DFT results

TlBa2NbO6 (Fm-3m), (331) surface; DFT-r2SCAN (remark: may be polar); surface energy 1.05 J/m²
orthorhombic NbFeAl (Imma, No. 74); DFT-r2SCAN; mean energy of a set of vacancies 2.68 eV
monoclinic AlV2Se4 (P21/m, No. 11); r2SCAN+rVV10; volume 21.2 Å³ per atom
tetragonal Sc2O (P42/mnm, No. 136); DFT-r2SCAN; magnetic moment 0.00 μB per atom
Ni2Pd4Cu3In3 (P-1), (20-1) surface, no spin; DFT-r2SCAN; surface energy 1.27 J/m²
Na2Ti2Ge2O (I4/mmm); DFT-r2SCAN; volume 18.4 Å³ per atom
orthorhombic MgRh2IrGaGe (Pnma, No. 62); DFT-r2SCAN; magnetic moment 0.00 μB per atom
monoclinic K4Ba10CuNb15O50 (P2/m, No. 10); DFT-HSE06; calculated band gap 1.82 eV
cubic Sc2RhIn (Fm-3m, No. 225); DFT-r2SCAN; density 6.60 g/cm³; energy above competing phases 132 meV/atom; cohesive energy 4.65 eV/atom; states at Fermi level 0.55 per eV per atom
FeCo (Fd-3m), (331) surface; DFT-r2SCAN; surface energy 2.68 J/m²
orthorhombic Tl3AgI4 (Pmmn, No. 59), (120)-oriented surface; r2SCAN+rVV10; surface energy 0.29 J/m²
hexagonal Ba4CuAsS3 (P63/mmc, No. 194), neutral S vacancy (V_S); DFT-r2SCAN; change of the net moment by a vacancy 1.01 μB
Sr4Al2Sb2Se3 (R-3m); DFT-r2SCAN; magnetic moment 0.00 μB per atom
tetragonal TiNi6Pt4ZnAl8 (P4mm, No. 99), (1110)-oriented surface; DFT-r2SCAN (remark: on the TiNi4Pt2ZnAl4 side of (1 1 10), C next to Ti, H to Pt and Ti); barrier to splitting adsorbed CH4 in r2SCAN 0.77 eV; barrier to splitting gaseous CH4 in r2SCAN 0.50 eV; transition-state energy for splitting CH4 in r2SCAN 0.50 eV
rhombohedral Ba2YCu2Si2 (R-3m, No. 166); rev-vdW-DF2; volume 27.6 Å³ per atom
Na2SnSe3 (Cmc21); DFT-HSE06; calculated least direct gap 2.28 eV; calculated band gap with spin-orbit coupling 2.24 eV